Calculated properties

* Mo₂S₃Se (space group C2/m, monoclinic), +1.6% biaxial strain in the (100) plane: GFN1-xTB (tight binding) orientationally averaged effective hole mass (harmonic average) 1.216 m₀
* O₆Si₂Sn (space group C222, orthorhombic), +3% biaxial strain in the (100) plane, other dimensions held: DFT-r2SCAN (remark: doubtful) orientationally averaged effective hole mass (harmonic average) 2.359 m₀
* TiO₂ (titanium dioxide) (space group Pnma, orthorhombic), +0.75% shear strain between [100] and [010]: PBEsol+U orientationally averaged effective hole mass (harmonic average) 3.003 m₀ [observed: unstrained TiO2 (anatase, I41/amd): hole mass 0.8 m_e (298 K)]
* Se₃TeW₂ (space group P3m1, trigonal), +2% biaxial strain in the (0001) plane: PBE+D3(BJ) orientationally averaged effective hole mass (harmonic average) 0.819 m₀, strain energy 10.52 meV atom⁻¹, direction-averaged in-plane stress σip (positive for tension) 3.959 GPa
* Rb₂Te (rubidium telluride) (space group P6₃/mmc, hexagonal), at 3 GPa: SCAN orientationally averaged effective hole mass (harmonic average) 0.440 m₀
* In₄S₃Se (space group P3m1, trigonal): PBE+D3(BJ) orientationally averaged effective hole mass (harmonic average) 0.226 m₀, VRH shear modulus G 15.76 GPa, E_VRH 40.08 GPa, C11 70.83 GPa, C12 23.37 GPa
* Al₅GaN₆ (space group R3, rhombohedral): DFT-PBE orientationally averaged effective hole mass (harmonic average) 0.643 m₀, VRH shear modulus G 118.2 GPa, E_VRH 293.8 GPa, C11 365.4 GPa, C12 124.9 GPa
* KLaO₆Ti₂ (space group Amm2, orthorhombic), on the lattice of KLaZr2O6: WC orientationally averaged effective hole mass (harmonic average) 1.394 m₀